Calculated properties

Within rev-vdW-DF2, subsurface interstitial F under the Al-terminated θ-CuAl2(001) surface (the most weakly bound atom of an adsorbed layer of 9.6 F atoms/nm² (7 per cell), with the others left on the surface, most stable site 2.15 to 5 Å deep) (remark: the layer reconstructs the surface, and other reconstructions may be lower) is found to have a max. host atom displacement (combined effect of all F in the cell) of 2.55 angstrom and a host deformation energy E<sub>def</sub> (per cell, all F atoms combined) of 3.47 eV.